First-principles data

Compound & Space group & System & Theory & Remark & Result \\
\hline
Al$_2$AsSb & Amm2 & (010) facet, 8.1 Å film & r²SCAN & - & average DOS within approximately ±0.2 eV of the Fermi level 0.394 states/eV per atom \\
Ag8Al & I4/mmm & (001) surface, 4.1 Å film & HSE & doubtful: the k-mesh, or the interpolation on it, may be too coarse & average DOS within approximately ±0.2 eV of the Fermi level 0.196 states/eV per atom \\
Pt$_5$Cu$_4$ & I4/mmm & - & LDA & - & average DOS within approximately ±0.2 eV of the Fermi level 0.949 states/eV per atom \\
MgRuCoSi & F$\bar{4}$3m & - & r²SCAN & - & average DOS within approximately ±0.2 eV of the Fermi level 0.393 states/eV per atom; ⟨v$_F$⟩ 5.867 10⁵ m/s \\
Rh2TbB2C(100) surface & I4/mmm & film thickness 7.5 Å & GGA-PBEsol & - & average DOS within approximately ±0.2 eV of the Fermi level 1.343 states/eV per atom; degree of spin polarisation around E$_F$ -75.34 %; maximum local spin moment 5.879 Bohr magnetons \\
Fe8N & I4/mmm & (101) surface, 4.1 Å film & r2SCAN+SOC & - & average DOS within approximately ±0.2 eV of the Fermi level 0.879 states/eV per atom; maximum local spin moment 2.988 Bohr magnetons; max. abs. orbital moment on a single atom 0.056 Bohr magnetons \\
AuCuSn$_2$ & R$\bar{3}$ & (11$\bar{2}$0) facet, 3.7 Å film & HSE & - & average DOS within approximately ±0.2 eV of the Fermi level 0.486 states/eV per atom \\
Mg4La2PtAg & Amm2 & (010) surface, 8.8 Å film & HSE & - & average DOS within approximately ±0.2 eV of the Fermi level 0.569 states/eV per atom \\
NbGe & - & (001) film, about 10 Å thick & HSE & - & average DOS within approximately ±0.2 eV of the Fermi level 0.323 states/eV per atom \\
Zn3Al & P4/mmm & - & LDA & - & average DOS within approximately ±0.2 eV of the Fermi level 0.310 states/eV per atom \\
Y3CuZn2 & P4/mmm & (101) surface, 6.6 Å film & HSE & - & average DOS within approximately ±0.2 eV of the Fermi level 0.803 states/eV per atom \\
Ti$_3$TaW$_4$ & Cmm2 & (100) facet, 7.9 Å film & r2SCAN+SOC & - & average DOS within approximately ±0.2 eV of the Fermi level 1.119 states/eV per atom \\
Mg$_5$In$_4$Al & P4/mmm & - & HSE & - & average DOS within approximately ±0.2 eV of the Fermi level 0.328 states/eV per atom \\
NbAu$_2$Zn$_3$ & P4/mmm & (101) facet, 11.1 Å film & r2SCAN+SOC & - & average DOS within approximately ±0.2 eV of the Fermi level 0.503 states/eV per atom \\
Co$_3$Ni & Pmmn & (100) facet, 7.9 Å film & HSE & doubtful: the cells may be in different spin or electronic states, so their differences needn't come from the stated change & average DOS within approximately ±0.2 eV of the Fermi level 0.220 states/eV per atom; degree of spin polarisation around E$_F$ 8.98 %; maximum local spin moment 2.143 Bohr magnetons \\
HfZrCTe & P$\bar{3}$m1 & (11$\bar{2}$0) facet, 8.7 Å film & r2SCAN+SOC & - & average DOS within approximately ±0.2 eV of the Fermi level 0.562 states/eV per atom \\
Sc$_4$PS$_4$ & I4/m & (110) facet, 17.3 Å film & GGA-PBEsol & - & average DOS within approximately ±0.2 eV of the Fermi level 0.273 states/eV per atom \\
CaIrSn & P4/nmm & (100) surface, 8.8 Å film & LDA & - & average DOS within approximately ±0.2 eV of the Fermi level 0.452 states/eV per atom \\
BaY$_2$Ag$_3$ & P4/mmm & (110) facet, 7.9 Å film & LDA & - & average DOS within approximately ±0.2 eV of the Fermi level 1.035 states/eV per atom \\
ScAu$_8$Ag$_2$ & - & (100) film, about 14 Å thick (on the ordered crystal's own axes) & r²SCAN & doubtful & average DOS within approximately ±0.2 eV of the Fermi level 0.284 states/eV per atom \\
Hf$_5$NbIn$_2$ & I4/mmm & (100) facet, 6.5 Å film & r²SCAN & - & average DOS within approximately ±0.2 eV of the Fermi level 1.029 states/eV per atom \\
Hf$_2$TiSe$_4$Te$_2$ & C2/m & - & MS0 & - & average DOS within approximately ±0.2 eV of the Fermi level 0.216 states/eV per atom \\
Ta2Ru3IrAl2 & P4mm & (110) surface, 10.8 Å film & r2SCAN+SOC & - & average DOS within approximately ±0.2 eV of the Fermi level 0.319 states/eV per atom \\
PtSeTe & C2/m & (010) facet, 9.9 Å film & GGA-PBEsol & - & average DOS within approximately ±0.2 eV of the Fermi level 0.474 states/eV per atom \\